First-principles data

With transition-state theory on rev-vdW-DF2//r2SCAN+rVV10 (no better than guessing on published processes), we obtain for the initial uptake of tris(acetylacetonato)rhodium with no inhibitor on clean (100) face of TiN versus amorphous Si3N4 carrying 4.3 NH2 and 4.3 NH groups per square nanometer (precursor gas at 10 Pa) (remark: this method missed its lab check on sticking probabilities; first steps on ideal surfaces, not a film's selectivity; one patch of a glass that a learned potential made; the slab has a lower form; this approach missed its lab check on selectivity; uptake on Si3N4 may be too low; uptake on TiN(100) may be too high) a log10 of the uptake rate ratio, TiN(100) versus Si3N4, 150 °C of 15.8, a log10 of the uptake rate ratio, TiN(100) versus Si3N4, 250 °C of 14.1 and a log10 of the uptake rate ratio, TiN(100) versus Si3N4, 350 °C of 13.0.